First-principles data

According to r²SCAN, MgTm₂Ge₂ [P4/mbm, no. 127] has a 5d orbital population per Tm atom (occupied states) of 2.3, an EF-referenced center of mass of the occupied Tm 5d partial DOS of -2.33 eV, a 4s orbital population per Ge atom (occupied states) of 1.3, an EF-referenced center of mass of the occupied Ge 4s partial DOS of -8.99 eV, a 4p orbital population per Ge atom (occupied states) of 3.3 and an EF-referenced center of mass of the occupied Ge 4p partial DOS of -2.86 eV. According to r²SCAN, Pb2OBrF [Cmme] has a 6s orbital population per Pb atom (occupied states) of 1.8, a mean energy of the filled lead 6s states measured from the valence band edge of -5.64 eV, a 6p orbital population per Pb atom (occupied states) of 1.0, a mean energy of the filled lead 6p states measured from the valence band edge of -2.73 eV, a 2p orbital population per O atom (occupied states) of 4.9 and a mean energy of the filled oxygen 2p states measured from the valence band edge of -2.09 eV. According to r²SCAN+rVV10, C₁₃H₂₀O₆S [P-1, no. 2] has an electron effective mass mn* (density of states) of 14 m_0, an effective conduction band density of states (300 K) of 1.3e+21 cm⁻³, an E_CB2 − E_CB1 of 0.00 eV, a density-of-states mass md* for holes of 21 m_0, a hole effective density of states (Nv) at 300 K of 2.4e+21 cm⁻³ and a splitting of the top two valence bands of 0.00 eV. At the r²SCAN level, Fe2Pd3Pt4 [C2/m] shows a ⟨V_Bader⟩(Fe) of 10.0 Å^3, a ⟨V_Bader⟩(Pd) of 14.5 Å^3 and a ⟨V_Bader⟩(Pt) of 17.0 Å^3. According to r²SCAN, SnAl₃IrY₃Si [P-6, no. 174] has an electric field gradient Vzz at Sn of -14.8 ×10²¹ V/m², an electric field gradient asymmetry η at the tin nucleus of 0.00, an electric field gradient Vzz at Si of -3.48 ×10²¹ V/m² and an electric field gradient asymmetry η at the silicon nucleus of 0.00. At the r²SCAN level, CaAgC₂O₆ [C2/c, no. 15] shows a volume per atom of 12 Å^3/atom. According to r²SCAN, FeLa₂B₁₀ [Pbam, no. 55] has a heat of formation of -0.6 eV/atom. At the r²SCAN+rVV10 level, C₁₁H₉N₅S [P-1, no. 2] shows an electron effective mass me* at 2° to [1−11] of 2.4 m_0 and an electron effective mass me* at 10° to [110] of 48 m_0. At the r²SCAN level, ZrCo4Ni [F-43m] shows a plasma energy ħω_p of 3.48 eV, an rms band velocity at the Fermi level of 2.21 ×10⁵ m/s, a ρ·λ of 12.9 ×10⁻¹⁶ Ω m² and a transport spin polarization Pt of 58 %. According to r²SCAN, InAg₂La₃ [P-3m1, no. 164] has a ⟨V_Bader⟩(La) of 25.6 Å^3, a ⟨V_Bader⟩(Ag) of 30.8 Å^3 and a ⟨V_Bader⟩(In) of 35.7 Å^3. According to r²SCAN, MgCu₂Se₂ [P2₁, no. 4] has an energy above the ground-state hull of 104 meV atom⁻¹, an E_coh of 3.49 eV/atom and a calculated density of 4.84 g/cc. At the r²SCAN level, Ga₄Co₈Fe₃Mn [R-3m, no. 166] shows a ⟨V_Bader⟩(Mn) of 10.3 Å^3, a ⟨V_Bader⟩(Fe) of 10.6 Å^3, a ⟨V_Bader⟩(Co) of 11.8 Å^3 and a ⟨V_Bader⟩(Ga) of 11.5 Å^3. At the r²SCAN+rVV10 shifted to the HSE06 gap level, Tl2BaSnSe4 [I-42m] shows a RI at 589 nm (polarization ⊥ c) of 3.46 and a refractive index for 589 nm light polarised parallel to the c-axis of 3.10. According to r²SCAN, Tl3AgMg2F9 [C2/m] has an unsigned on-site spin magnetic moment (Ag, w/ SOC) of 0.58 μB. At the r²SCAN level, Ti₄GePN₂ [P-6m2, no. 187] shows a ratio of absorption cross-section to particle volume for a small sphere suspended in water at wavelengths of 400 to 700 nm of 15 μm²/μm³ and a ratio of absorption cross-section to particle volume for a small sphere suspended in water at wavelengths of 700 to 1350 nm of 4.9 μm²/μm³. According to r²SCAN, Mg₅Sc [P4/mmm, no. 123] has a volume per atom of 23 Å^3/atom. At the r²SCAN level, YNiZnSi2 [I-4m2] shows an electric field gradient Vzz at Zn of -1.21 ×10²¹ V/m², an electric field gradient asymmetry η at the zinc nucleus of 0.00, an abs(CQ) for Zn of 3.56 MHz, a highest ν_NQR(Zn) of 1.07 MHz, an electric field gradient Vzz at Si of 1.40 ×10²¹ V/m² and an electric field gradient asymmetry η at the silicon nucleus of 0.86. According to r²SCAN, Bi₂Pd₈P [Immm, no. 71] has a resistivity–mean free path product along the worst axis of 45.5 ×10⁻¹⁶ Ω m². At the r²SCAN level, Pu₃NiTl₂O₁₂ [C2/m, no. 12] shows a CBM effective mass of 3.50 m_0. At the r²SCAN+rVV10 level, Ba2WS5 [I4mm] shows a band gap pressure coefficient of -1.0 meV/GPa, a calculated band gap volume deformation potential of 0.04 eV, a calculated dE_g^dir/d ln V of -0.48 eV and an inverse volume compressibility of 40.2 GPa. At the r²SCAN+rVV10 shifted to the HSE06 gap level, SnCs₂SbH [P2₁/m, no. 11] shows a calculated absorption edge offset above Eg of 0.43 eV, a lowest photon energy with direct absorption coefficient α_dir ≥ 10 μm⁻¹ of 2.27 eV, a direct absorption coefficient at 589 nm of 3.5 per μm and a maximum theoretical PV efficiency for a 0.5-micrometer-thick absorber (direct absorption only) of 23.4 %. According to r²SCAN, CmHPo [P-6m2] has a Bader partial charge averaged over Cm sites of 1.59 e, a mean Bader charge on hydrogen atoms of -0.61 e and a mean Bader charge on polonium atoms of -0.98 e. According to r²SCAN+rVV10, La(H₂PO₂)₃·H₂O [P-1, no. 2] has a density-of-states mass md* for holes of 16 m_0, a hole effective density of states (Nv) at 300 K of 1.6e+21 cm⁻³ and a splitting of the top two valence bands of 0.08 eV. At the r²SCAN level, CaPt5Si2 [Immm] shows an electric field gradient Vzz at Ca of 1.96 ×10²¹ V/m², an electric field gradient asymmetry η at the calcium nucleus of 0.37, an abs(CQ) for Ca of 1.93 MHz, a highest ν_NQR(Ca) of 0.408 MHz, an electric field gradient Vzz at Si of 3.81 ×10²¹ V/m² and an electric field gradient asymmetry η at the silicon nucleus of 0.25. At the r²SCAN level, Al₁₀Cr₂Ca [P4/nmm, no. 129] shows a net magnetization of 0.0 μB per atom. According to r²SCAN+U, UK₂Cl₄F₂ [P-1, no. 2] has a site-resolved magnetic moment (U) of 1.60 μB and a site-resolved magnetic moment (F) of -0.03 μB. At the r²SCAN+rVV10 shifted to the HSE06 gap level, Ge₃Sb₂O₉ [P6₃/m, no. 176] shows a lowest photon energy with direct absorption coefficient α_dir ≥ 1 μm⁻¹ of 5.18 eV, a calculated absorption edge offset above Eg of 0.71 eV, a lowest photon energy with direct absorption coefficient α_dir ≥ 10 μm⁻¹ of 5.47 eV, a direct absorption coefficient at 589 nm of 0.00 per μm and a maximum theoretical PV efficiency for a 0.5-micrometer-thick absorber (direct absorption only) of 0.0 %. At the r²SCAN level, InMgCa₄ [C2/m, no. 12] shows an ε1 at 633 nm of -8.5 and an imaginary relative permittivity (2nk) at 633 nm of 5.1. According to r²SCAN+rVV10, Ba2Ca2Bi2O [I4/mmm] has a ⟨V_Bader⟩(Ba) of 30.1 Å^3, a ⟨V_Bader⟩(Ca) of 14.4 Å^3, a ⟨V_Bader⟩(Bi) of 55.0 Å^3 and a ⟨V_Bader⟩(O) of 17.9 Å^3. At the r²SCAN level, Al₂Au₁₀La [Fmmm, no. 69] shows an abs(CQ) for Al of 1.52 MHz and a highest ν_NQR(Al) of 0.411 MHz. At the r²SCAN level, Mn2Pd2Au3 [C2/m] shows a density of states at the Fermi energy including spin-orbit interaction of 0.28 per eV per atom. According to r²SCAN, Al₄GaCu₇ [P-1, no. 2] has a ⟨V_Bader⟩(Cu) of 14.7 Å^3, a ⟨V_Bader⟩(Ga) of 14.6 Å^3 and a ⟨V_Bader⟩(Al) of 8.7 Å^3.